Pt₆AuSn (space group P4/mmm) by DFT-r2SCAN -> volume-normalised absorption cross-section of a small spherical particle in water over 400–700 nm 14 μm²/μm³, volume-normalised absorption cross-section of a small spherical particle in water over 700–1350 nm 4.2 μm²/μm³
Mn₃Co₄Ga (space group I4/mmm) by DFT-r2SCAN -> density of states at the Fermi energy 0.62 per eV per atom
V₂RuIr (space group Immm) by DFT-r2SCAN -> DOS at EF with SOC 0.47 per eV per atom, cohesion energy calculated with SO coupling 5.91 eV/atom
YVFe₁₀Co (space group Imm2) by DFT-r2SCAN -> m(Y) -0.36 μ_B, m(V) -1.91 μ_B, m(Co) 1.85 μ_B
CaLa₄Cu₆S₁₀ (space group P1̄) by DFT-r2SCAN -> stiffness matrix element C11 105 GPa, stiffness matrix element C12 52.5 GPa, stiffness matrix element C13 52.7 GPa, stiffness matrix element C22 150 GPa, stiffness matrix element C23 52.8 GPa, stiffness matrix element C33 125 GPa
TaPd₂Cu (space group I4/mmm) by DFT-r2SCAN -> density of states at the Fermi energy 0.44 per eV per atom
BiAlO₃ (space group Pmc2₁) by r²SCAN + SOC -> spin-orbit-induced spin splitting in the valence band 22 meV, valence-band spin-splitting coefficient α 0.46 eV Å, conduction band spin-splitting energy 0.00 meV
LaRh₂P₂ (space group P4/nmm) by DFT-r2SCAN -> avg. Bader vol. (La) 19.5 Å³, avg. Bader vol. (Rh) 16.8 Å³, avg. Bader vol. (P) 15.8 Å³